First-principles data

monoclinic Al1 As1 B1 Sb1 (Pm) by r²SCAN => enthalpy of mixing ΔH_mix from the R3m end members B2SbAs and Al2SbAs 208.2 meV/atom